DFT results

Nb<sub>4</sub>O<sub>9</sub>Sr<sub>2</sub>Zr (P4/mmm, tetragonal)
functional: r2SCAN
crystal density: 6.12 g cm⁻³
energy above the convex hull of competing phases: 28 meV/atom
cohesive energy E<sub>c</sub>: 6.71 eV/atom
D(E<sub>F</sub>): 0.17 per eV per atom

Cu<sub>4</sub>LaY<sub>5</sub> (P4/m, tetragonal)
functional: r2SCAN
crystal density: 5.78 g cm⁻³
energy above the convex hull of competing phases: 72 meV/atom
cohesive energy E<sub>c</sub>: 4.13 eV/atom
D(E<sub>F</sub>): 1.07 per eV per atom

ruarsite (AsRuS) (P2<sub>1</sub>/c, monoclinic)
functional: r²SCAN+rVV10
crystal density: 7.15 g cm⁻³
energy above the convex hull of competing phases: -17 meV/atom
cohesive energy E<sub>c</sub>: 4.90 eV/atom
experiment: density = 7.08 g/cm³ (arsenopyrite type, 298 K, X-ray density)

Fe<sub>3</sub>Pd<sub>8</sub> (C2/m, monoclinic)
functional: r2SCAN
crystal density: 10.73 g cm⁻³
energy above the convex hull of competing phases: 7 meV/atom
cohesive energy E<sub>c</sub>: 4.41 eV/atom
D(E<sub>F</sub>): 0.49 per eV per atom

Na₃BiO(OH)₄·2H₂O (P1̄)
functional: r²SCAN+rVV10
crystal density: 3.66 g cm⁻³
energy above the convex hull of competing phases: -13 meV/atom
cohesive energy E<sub>c</sub>: 3.68 eV/atom

BaO<sub>9</sub>Ta<sub>7</sub> (P4/mmm, tetragonal)
functional: r2SCAN
crystal density: 11.80 g cm⁻³
energy above the convex hull of competing phases: 29 meV/atom
cohesive energy E<sub>c</sub>: 7.40 eV/atom
D(E<sub>F</sub>): 0.16 per eV per atom

BaSrCaWO6 (Cm)
functional: r²SCAN+rVV10
crystal density: 6.36 g cm⁻³
energy above the convex hull of competing phases: 14 meV/atom
cohesive energy E<sub>c</sub>: 6.30 eV/atom

Ga<sub>2</sub>SiTe (P-4m2, tetragonal)
functional: r2SCAN
crystal density: 4.76 g cm⁻³
energy above the convex hull of competing phases: 37 meV/atom
cohesive energy E<sub>c</sub>: 3.34 eV/atom

HfOZr<sub>2</sub> (C2/c, monoclinic)
functional: r2SCAN
crystal density: 8.84 g cm⁻³
energy above the convex hull of competing phases: 6 meV/atom
cohesive energy E<sub>c</sub>: 6.64 eV/atom
D(E<sub>F</sub>): 0.30 per eV per atom

SrSn3Se4 (Pm-3m)
functional: r²SCAN+rVV10
crystal density: 5.68 g cm⁻³
cohesive energy E<sub>c</sub>: 3.81 eV/atom
D(E<sub>F</sub>): 0.007 per eV per atom

Ho2O2(SO4) (C2/c)
functional: r2SCAN
crystal density: 7.32 g cm⁻³
energy above the convex hull of competing phases: -51 meV/atom

PRbRh (P4/nmm, tetragonal)
functional: r2SCAN
crystal density: 4.15 g cm⁻³
energy above the convex hull of competing phases: -5 meV/atom
cohesive energy E<sub>c</sub>: 3.91 eV/atom
D(E<sub>F</sub>): 0.51 per eV per atom